First-principles data

Crystal	Space group	Functional	Result	lab value
chalcopyrite ZnSiAs2	-	r²SCAN	theoretical density 4.71 g/cm³; decomposition energy (negative if stable) -106 meV/atom; cohesive energy 3.25 eV atom⁻¹	density 4.7 g/cm³ (chalcopyrite)
VTc	Pm-3m, no. 221	r²SCAN	theoretical density 9.10 g/cm³; decomposition energy (negative if stable) -96 meV/atom; cohesive energy 5.92 eV atom⁻¹; total DOS at the Fermi energy 0.32 per eV per atom	-
RbNaSiO3	Pc, no. 7	r²SCAN	theoretical density 3.38 g/cm³; decomposition energy (negative if stable) 27 meV/atom; cohesive energy 5.00 eV atom⁻¹	-
PtBi2	P-3m1, no. 164	r2SCAN+rVV10	theoretical density 12.80 g/cm³; decomposition energy (negative if stable) 60 meV/atom; cohesive energy 3.95 eV atom⁻¹; total DOS at the Fermi energy 0.59 per eV per atom	PtBi2 (pyrite, Pa-3): density 13.526 g/cm³ (298 K)
InHfCl4F	C2/m, no. 12	r2SCAN+rVV10	theoretical density 4.33 g/cm³; decomposition energy (negative if stable) 25 meV/atom; cohesive energy 4.41 eV atom⁻¹	-
NaPtH	P4/mmm, no. 123	r²SCAN	theoretical density 9.51 g/cm³; decomposition energy (negative if stable) 234 meV/atom; cohesive energy 3.22 eV atom⁻¹; total DOS at the Fermi energy 0.21 per eV per atom	-
BaTh2Pd3P3	P-6m2, no. 187	r²SCAN	theoretical density 8.61 g/cm³; cohesive energy 5.33 eV atom⁻¹; total DOS at the Fermi energy 0.70 per eV per atom	-
Na3Li4Cu10	P4/mmm, no. 123	r²SCAN	theoretical density 4.12 g/cm³; decomposition energy (negative if stable) 64 meV/atom; total DOS at the Fermi energy 0.35 per eV per atom	-
RaCa2	P6_3/mmc, no. 194	r²SCAN	theoretical density 3.08 g/cm³; cohesive energy 1.84 eV atom⁻¹	-
Pd2PtH2	I-4m2, no. 119	PBEsol	theoretical density 13.17 g/cm³; total DOS at the Fermi energy 0.274 per eV per atom	-
KLaNb4O12	Amm2, no. 38	r²SCAN	theoretical density 4.96 g/cm³; decomposition energy (negative if stable) 33 meV/atom; cohesive energy 6.61 eV atom⁻¹	-
BaTeS2	P-42_1m, no. 113	r2SCAN+rVV10	theoretical density 5.08 g/cm³; decomposition energy (negative if stable) -13 meV/atom; cohesive energy 4.03 eV atom⁻¹	-
LiSbS2	Pna21	r2SCAN+rVV10	theoretical density 3.90 g/cm³; decomposition energy (negative if stable) 14 meV/atom; cohesive energy 3.42 eV atom⁻¹	-
Li2Pd2H	P4/mmm, no. 123	r²SCAN	theoretical density 6.58 g/cm³; decomposition energy (negative if stable) 33 meV/atom; cohesive energy 3.13 eV atom⁻¹; total DOS at the Fermi energy 0.266 per eV per atom	-
AgSe	R-3m	r2SCAN+rVV10	theoretical density 6.29 g/cm³; decomposition energy (negative if stable) 136 meV/atom; cohesive energy 2.91 eV atom⁻¹; total DOS at the Fermi energy 0.36 per eV per atom	-
Ba2NbN3	C2/c, no. 15	r2SCAN+rVV10	theoretical density 5.71 g/cm³; decomposition energy (negative if stable) -113 meV/atom; cohesive energy 5.58 eV atom⁻¹	-